Crystal; Symmetry; System; Theory; Remark; Result
Y2InSn2; P4/mbm; (100) surface, 11.6 Å film; r²SCAN+D3(BJ)-ATM; doubtful; density of states within about 0.2 eV of the Fermi energy 0.426 states/eV per atom
hexagonal Ni₂Si₃; P6₃/mmc, hexagonal; V(Ni)×, 40-atom cell, Si-rich growth conditions; HSE06; doubtful: it includes the strain energy of another functional's geometry; energy of formation 1.32 eV
V₂CdBr₆; -; Vac(Br)× (next to 1 Cd and 2 V) in a sheet, 27-atom simulation cell; HSE06+SOC; "not the ground state; doubtful"; E_vac − E_VBM 6.56 eV
Ni2PtF8; C2/m; (001) surface, 8.3 Å film; LDA+U; not the ground state; electron affinity 5.66 eV
tetragonal CaCu₄Zn₄; I4/m, tetragonal; (101) surface, thickness t = 11.4 Å; r²SCAN; -; E_surf 1.28 J/m^2
rhombohedral Re₃SnS₄Te₄; R3m, rhombohedral; Se(Te) (next to 2 Re and 1 Sn), 1 out of 16; PBEsol; -; density of states within about 0.4 eV of the Fermi energy 0.403 states/eV per atom
monoclinic BaO₄; C2/c, monoclinic; (100) surface, thickness t = 4.9 Å; HSE06; doubtful: this k-mesh is coarse for a metal; electron affinity 4.21 eV
Cd2OS; Cm; -; r²SCAN+D3(BJ); -; mean atomic volume 19.8 A^3/atom